monoclinic Ti6C5N [C2/m] by PET-OMAD-S (machine-learned potential) => bulk modulus K 269 GPa